Simulation summary

crystal & case & functional & remark & E$_{a}$ relative to separately adsorbed reactants [eV] \\
\hline
the reaction MoI4* + H* → MoI3* + HI* on Si-terminated tetragonal MoSi2(112) precovered with 7.3 H per nm² & 1.24 nm² cell & optB88-vdW//rev-vdW-DF2 & the same calculation in rev-vdW-DF2 missed its lab check on clean surfaces' barriers; the surface itself rearranges; the layer rearranges into a higher form than its reference, and a lower one may exist; it may split as it lands; only an estimate, as no saddle converged & 1.91 \\
reaction Ir(cod)(Cp)* + O* → Ir(cyclo[CCHCHCHCH])(cod)* + OH* on Ir(111) precovered with 7.4 O per nm² & 1.61 nm² cell, cod: 1,5-cyclooctadiene & r2SCAN+rVV10//rev-vdW-DF2 & the same calculation in rev-vdW-DF2 missed its lab check on clean surfaces' barriers; a lower path, on which other bonds change too, may exist & 0.79 \\
reaction Mo(CH2CHCH2)Cp(CO)2* + H* → MoCp(CO)2* + CH3CHCH2* on Mo(111) & - & RPBE//rev-vdW-DF2 & the saddle is only one stage's, and another may be higher; the barrier may be far too high, as the path may not begin at the reactant's lowest pose; DFT didn't follow the whole path & 1.00 \\
reaction Ni(Me-amd)* + H* → Ni* + HMe-amd* on Ni/Si-terminated NiSi(010) (axes b < a < c) & HMe-amd: N,N'-dimethylacetamidine, Me-amd: N,N'-dimethylacetamidinate & rev-vdW-DF2 & this method missed its lab check; the saddle is only one stage's, and another may be higher; DFT didn't follow the whole path & 1.23 \\
the reaction acac* + O* → CH3C(O)CHC(CH2)O* + OH* on Rh(100) & acac: acetylacetonate & rev-vdW-DF2 & this method missed its lab check & 0.86 \\
step NH$_{3}$* + Br* -> NH$_{2}$* + HBr* over Al-terminated D0₂₃ ZrAl$_{3}$(110) & - & optB88-vdW//rev-vdW-DF2 & the same calculation in rev-vdW-DF2 missed its lab check & 1.59 \\
reaction of adsorbed Ni(tmeda)Cl2 with adsorbed AlCl3 to give adsorbed Ni(tmeda)Cl and adsorbed AlCl4 on Al-terminated Ni2Al3(10-11) & tmeda: tetramethylethylenediamine & optB88-vdW//rev-vdW-DF2 & the same calculation in rev-vdW-DF2 missed its lab check; the path may rise further; a much lower path may exist; only an estimate, as no saddle converged & 1.62 \\
reaction Ru(dmpd)2* + O* → Ru(CH3C(CH2)CC(CH2)CH3)(dmpd)* + OH* on Ru(10-11) & dmpd: 2,4-dimethylpentadienyl & RPBE//rev-vdW-DF2 & - & 1.04 \\
reaction TiCpCl3* + H* → TiCl3* + CpH* on Si/Ti-terminated Ti5Si3(0001) & - & optB88-vdW//rev-vdW-DF2 & the same calculation in rev-vdW-DF2 missed its lab check; the program warned about an electronic state; a much lower path may exist; DFT didn't follow the whole path & 2.63 \\
reaction HfNF* + H* → HfN* + HF* on Hf/N-terminated HfN(100) & - & r2SCAN+rVV10//rev-vdW-DF2 & the same calculation in rev-vdW-DF2 missed its lab check; freeing the products takes more than this barrier; a lower minimum lies just before the saddle; only an estimate, as no saddle converged; a reactant or product has no intact minimum & 3.09 \\
reaction of adsorbed N,N'-diisopropylacetamidinate with adsorbed H$_{2}$O$_{2}$ to give adsorbed N,N'-diisopropylacetamidine and adsorbed OOH on Co(0001) & HiPr-amd: N,N'-diisopropylacetamidine, iPr-amd: N,N'-diisopropylacetamidinate & r2SCAN+rVV10//rev-vdW-DF2 & the same calculation in rev-vdW-DF2 missed its lab check; the path may rise further; only an estimate, as no saddle converged; a reactant or product has no intact minimum; further bonds break past the saddle & 0.30 \\